Simulation summary

Crystal	Symmetry	Case	Method	Remark	Result
non-crystalline In–Ga–Zn oxide with [In]:[Ga]:[Zn] = 2:1:3	-	In atom (bonded to 6 O; 3.85 Å from the defect) at interstitial H (charge -1; as a hydroxyl; nearest metals Zn at 2.4 Å, Ga at 2.5 Å, In at 2.7 Å, In at 2.7 Å and In at 2.7 Å)	r2SCAN meta-GGA	not checked against measurements; a learned potential made the glass; metals trap two of the electrons, and in HSE06 such forms are almost never as stable as charge +1; includes a lasting rearrangement of the glass; without the cell's charged background, about 0.2 eV higher per unit of positive charge; with the core hole its sign may differ	initial-state In 1s core-level shift (CLS) from the mean In binding energy in the defect-free film 0.25 eV; ΔE<sub>B</sub>(In 1s, initial state) with respect to the same site in the defect-free cell 0.19 eV
cubic tungsten	Im-3m	[221] tensile deformation with full transverse and shear relaxation	r2SCAN meta-GGA	-	stored elastic energy at 30% elongation 849.7 meV/atom
the aqueous cleavage of the Al-O bond of [Al(OH)3-OSi(OH)3]⁻ (a cluster model of a silicate of Al) by H2O2 (keeping its O-O bond)	-	3 further explicit waters, etchant at 1 mol/L, a path on which the metal first binds the new group	LC-ωPBE-D3(BJ)/SMD//B3LYP-D4	this method missed its lab check; the change with temperature is unreliable; the metal has fewer neighbors than in many solids, so may react far more easily than its film; the metal may hold too few waters; ωB97M-V's barriers on metals are below measured ones; forms with a further bridge, which can be much lower, were left out	log10 of the Eyring rate constant per bond (s⁻¹) at 80 °C and 1 M etchant 0.1
gaseous MnBr(CO)4	-	name: bromotetracarbonylmanganese	ωB97M-V//ωB97X-D3(BJ)	not checked against measurements	electron affinity (vertical) 1.88 eV; EA_adiab 2.18 eV; VDE (anion) 2.48 eV
a free-standing (112) film of 8 cation layers cut from tetragonal (P42/nmc) HfO2	-	indexed on a 3.6 × 3.6 × 5.2 Å cell, with 1 × (O replaced by 2 F) on each face per 36 Å² cell	one-shot HSE06 on r²SCAN+rVV10 orbitals and geometries	not checked against measurements; it may have no barrier to the lower form; only metastable; the k-mesh can miss a band edge	bulk-referenced electron affinity (average of the two surfaces) 3.48 eV
silicon-I	-	Si<sub>i</sub>, +2 charge state, T<sub>d</sub> symmetry	PBEsol at r²SCAN's lattice	-	mean Si–Si distance (defect Si to 4 neighbours, 64-site cell, 1 k-point) 2.467 angstrom
wurtzite AlN with Y on 33.3% of the cation sites	-	(0001) film at 0% biaxial strain, one quasi-random Al32Y16N48 cell, single domain	r2SCAN meta-GGA	not checked against measurements	piezoelectric tensor element e33 2.04 C/m2; piezoelectric tensor element e31 -0.80 C/m2; piezoelectric tensor element e15 -0.41 C/m2; effective thin-film piezoelectric coefficient e<sub>31</sub>,f -1.87 C/m2
neutral In atom interacting with a neutral Xe atom in vacuum	-	collision: head-on, energy: CM frame, electronic state: lowest found	scalar-relativistic CCSD(T)	not checked against measurements; less sure, as one determinant describes the pair poorly	minimum internuclear distance at a collision energy of 1000 eV 0.740 angstrom; minimum internuclear distance at a collision energy of 3000 eV 0.532 angstrom